DFT results

Crystal  Space group  Functional  Result
La4Rh7Bi6  #229  r2SCAN  interband imaginary permittivity ε″ at 3 eV 12; interband imaginary permittivity ε″ at 5 eV 11
ScMg3Ir8  #156  r2SCAN  interband imaginary permittivity ε″ at 3 eV 16; interband imaginary permittivity ε″ at 5 eV 7.9
La2RhPd2  Amm2  r2SCAN  interband imaginary permittivity ε″ at 3 eV 16; interband imaginary permittivity ε″ at 5 eV 8.3
Y2Ga8Al  #123  r2SCAN  interband imaginary permittivity ε″ at 3 eV 13; interband imaginary permittivity ε″ at 5 eV 7.4
TaP3  Imm2  r2SCAN  interband imaginary permittivity ε″ at 3 eV 18; interband imaginary permittivity ε″ at 5 eV 19
MgRu2Si  #63  r2SCAN  interband imaginary permittivity ε″ at 3 eV 9.7; interband imaginary permittivity ε″ at 5 eV 7.7
LaSc2Ag  P4mm  r2SCAN  interband imaginary permittivity ε″ at 0.5 eV 83; interband imaginary permittivity ε″ at 0.75 eV 48; interband imaginary permittivity ε″ at 1 eV 47; interband imaginary permittivity ε″ at 1.25 eV 34; interband imaginary permittivity ε″ at 1.5 eV 26; interband imaginary permittivity ε″ at 2 eV 17
Mg5Ag4Zn  P4/mmm  r2SCAN  interband imaginary permittivity ε″ at 0.5 eV 43; interband imaginary permittivity ε″ at 0.75 eV 25; interband imaginary permittivity ε″ at 1 eV 22; interband imaginary permittivity ε″ at 1.25 eV 22; interband imaginary permittivity ε″ at 1.5 eV 26; interband imaginary permittivity ε″ at 2 eV 16
Rb2Mo3As3  #187  r2SCAN+rVV10  interband imaginary permittivity ε″ at 3 eV 8.6; interband imaginary permittivity ε″ at 5 eV 9.2
NbPd4Zn5  P4/mmm  r2SCAN  interband imaginary permittivity ε″ at 3 eV 12; interband imaginary permittivity ε″ at 5 eV 7.3
TiCoGa  #189  r2SCAN  interband imaginary permittivity ε″ at 0.5 eV 23; interband imaginary permittivity ε″ at 0.75 eV 21; interband imaginary permittivity ε″ at 1 eV 23; interband imaginary permittivity ε″ at 1.25 eV 26; interband imaginary permittivity ε″ at 1.5 eV 28; interband imaginary permittivity ε″ at 2 eV 32
Pd15PtSn4  #123  r2SCAN  interband imaginary permittivity ε″ at 3 eV 12; interband imaginary permittivity ε″ at 5 eV 5.9
Cu2AuSiS4  #121  r2SCAN  interband imaginary permittivity ε″ at 0.5 eV 13; interband imaginary permittivity ε″ at 0.75 eV 13; interband imaginary permittivity ε″ at 1 eV 6.2; interband imaginary permittivity ε″ at 1.25 eV 3.1; interband imaginary permittivity ε″ at 1.5 eV 1.3; interband imaginary permittivity ε″ at 2 eV 0.57
MgCoNi  #74  r2SCAN  interband imaginary permittivity ε″ at 3 eV 9.7; interband imaginary permittivity ε″ at 5 eV 7.3
AgCuS2  #47  r2SCAN  interband imaginary permittivity ε″ at 3 eV 2.8; interband imaginary permittivity ε″ at 5 eV 6.0
Ca3Pd8Cu  R3m  r2SCAN  interband imaginary permittivity ε″ at 0.5 eV 69; interband imaginary permittivity ε″ at 0.75 eV 50; interband imaginary permittivity ε″ at 1 eV 41; interband imaginary permittivity ε″ at 1.25 eV 34; interband imaginary permittivity ε″ at 1.5 eV 24; interband imaginary permittivity ε″ at 2 eV 15